DFT results

We ran r²SCAN+rVV10 on CuTa2F12 (P-1) and found that its magnetization M is 0.07 μB per atom. We ran r2SCAN meta-GGA on KClO4 (Pnma) and found that its maximum phonon frequency is 1204 cm-1, its highest zone-center longitudinal optical phonon frequency is 1204 cm-1, its DOS-weighted average phonon frequency ω_av is 445 cm-1, its Θ_D from the first moment of the phonon DOS is 853 K, its largest phonon DOS gap is 312 cm-1 and its E_ZPE is 82.7 meV/atom.